Simulation summary

When the (10-11) surface of LaIr in P63/mmc is calculated with r2SCAN, the work function is 3.28 eV.
When a PtAg3(221) slab in Pm-3m is calculated with r2SCAN, the work function is 4.56 eV.
We ran r2SCAN on a NaSr2O(021) slab in Cmme and found that its work function is 2.67 eV.
We ran r2SCAN on a Ti5CuSb3(11-20) slab in P63/mcm and found that its work function is 4.29 eV.
We ran r2SCAN on a Fe4Zn5(301) slab in I4/mmm and found that its work function is 4.71 eV.
We ran r2SCAN on a ZrNi4Ge2(210) slab in P42/mnm (spin-paired calculation) and found that its work function is 4.28 eV.
We ran r2SCAN on a Ni4In(100) slab in I4/m and found that its work function is 4.35 eV.
We ran r2SCAN on a Ti6BN3(20-1) slab in P21/m and found that its work function is 4.30 eV.
We ran r2SCAN on a Mg4Ag5In(105) slab in P4/mmm and found that its work function is 4.15 eV.
We ran r2SCAN on a TiTaN3(102) slab in Pnma and found that its work function is 5.76 eV.
We ran r2SCAN+rVV10 on the (100) facet of titanium nitride (TiN) and found that its work function is 2.82 eV. Measurements on TiN (Fm-3m) find a work function of 4.6 eV.
When a D03 Ta3W(111) slab is calculated with r2SCAN+rVV10, the work function is 4.00 eV.
We ran r2SCAN on a PrMn2Ge2(103) slab in I4/mmm and found that its work function is 3.77 eV.
When a BiIn4Te3(100) slab in I4/mmm is calculated with r2SCAN+rVV10, the work function is 4.42 eV.
We ran r2SCAN on a Ta2Mo3(105) slab in I4/mmm and found that its work function is 4.64 eV.
When a Sc2IrAg(110) slab in Fm-3m is calculated with r2SCAN+rVV10, the work function is 3.88 eV.
We ran r2SCAN on a C54 titanium digermanide(010) slab and found that its work function is 4.61 eV.
We ran r2SCAN on a Ta3Al(010) slab in Cmcm and found that its work function is 4.78 eV.
We ran r2SCAN on the (331) facet of thorium dodecaboride (ThB12) in Fm-3m and found that its work function is 3.67 eV.
We ran r2SCAN on the (103) surface of Nb5V2 in I4/mmm and found that its work function is 4.00 eV.
When a MoIr2(103) slab in Pnma is calculated with r2SCAN, the work function is 4.93 eV.
We ran r2SCAN on an Y3IrO(010) slab in Cmcm and found that its work function is 3.12 eV.
When a Zr2NbGe2(100) slab in P4/mbm is calculated with r2SCAN, the work function is 3.90 eV.
When the (201) surface of HfIn in P4/mmm is calculated with r2SCAN+rVV10, the work function is 4.05 eV.
We ran r2SCAN on a Lu2RhAl4Si2(100) slab in I4/mmm and found that its work function is 4.08 eV.
We ran r2SCAN on a NiAs-type IrSn(20-21) slab in P63/mmc and found that its work function is 4.44 eV.
When the (11-20) surface of Hf2CuAl3 in R-3m is calculated with r2SCAN, the work function is 4.32 eV.
We ran r2SCAN on a TmAuAl2(170) slab in Cmcm and found that its work function is 4.12 eV.
We ran r2SCAN on a Zr5SiSb3(11-20) slab in P63/mcm and found that its work function is 3.87 eV.
When a V3Te2(001) slab in I4/mmm is calculated with r2SCAN+rVV10, the work function is 4.04 eV.
When the (20-1) surface of Ti2NiSi2 in C2/m (no spin) is calculated with r2SCAN, the work function is 3.77 eV.
We ran r2SCAN on the (211) surface of La2Al2Sn in P4/mbm and found that its work function is 3.45 eV.